Calculated properties

formula & symmetry & case & functional & result \\
\hline
MoTc2Si & P4/mmm & - & DFT-PBEsol & mass density 9.67 g/cm3; energy above the convex hull of competing phases 101 meV per atom; DOS at EF 0.47 per eV per atom \\
Mn2CrO6 & P42/mnm & - & r2SCAN+U & computed minimum direct band gap 0.91 eV \\
NaSrHgBi & No. 216 & temperature: 300, bands: hse06, carriers: holes, doping: 19 & AMSET without the carriers' screening of phonons (r2SCAN's bands fitted to HSE06's, with spin-orbit coupling) & polar optical phonon scattering rate of holes in the pure crystal at 300 K 32.0 per ps; Seebeck coefficient calculated with AMSET at 300 K and a hole concentration of 10¹⁹ cm⁻³ 351 uV/K \\
Co6NiCuB4 & No. 6 & - & DFT-r2SCAN & shear modulus G 125 GPa; Young modulus 322 GPa \\